First-principles data

## NaSr₄B₃N₆ in Im-3m, #229, neutral antisite B on the N sublattice, 28-atom supercell, referenced to the pure elements
GGA-PBEsol results
formation energy: 5.55 eV

## Ag2TeS2Se in Cmc21, (010) surface, 8.4 Å film
PET-OMAD-S (machine-learned potential) results
surface energy: 0.11 J/m²

## AuAgIn in I4mm, (110) surface, 6.7 Å film
HSE results
calculated band gap: 0.00 eV

## In₆NP₃As₂ in Pm, #6, substitutional Pb impurity at the In site (site 2 of 6), substitution level 1/12
HSE results
remark: doubtful: it includes the strain energy of another functional's geometry
substitution energy: 1.21 eV

## rutile VO₂, substitutional Mo impurity at the vanadium site, substitution level 1/8
HSE results
remark: doubtful: the cells may be in different spin or electronic states, so their differences needn't come from the stated change
density of states within about 0.4 eV of the Fermi level: 0.008 states/eV per atom

## Cd₂Zn₂S₃Se in Amm2, #38, substitutional I impurity at the S site (site 2 of 2), substitution level 1/12
BEEF-vdW results
remark: doubtful: it includes the strain energy of another functional's geometry
substitution energy: 1.42 eV

## Ca₂Ag in I4/mcm, #140
HSE results
density of states within about 0.2 eV of the Fermi level: 0.612 states/eV per atom

## Rh₇Al in Fm-3m, #225, substitutional Pd impurity at the Rh site (next to 2 Al and 10 Rh), substitution level 1/28
r2SCAN+SOC results
substitution energy: 0.18 eV

## SnGe₂SiTe₈ in P-4, #81
r²SCAN results
remark: doubtful: it relaxed to a cell whose proportions differ from the given one's by over 8%
calculated band gap: 0.77 eV

## Bi2PoSe2 in R3m, sheet, 1 layer
rVV10 results
remark: doubtful
electron affinity: 5.32 eV

## Ta₄V₃Rh in P4/mmm, #123, substitutional W impurity at the Ta site, substitution level 1/16
PET-OMat-S (machine-learned potential) results
substitution energy: 0.18 eV

## AuBi₂Te in R-3m, #166, neutral vacancy on the Te sublattice, 28-atom supercell, referenced to the pure elements
vdW-DF results
remark: doubtful: it includes the strain energy of another functional's geometry
formation energy: -0.11 eV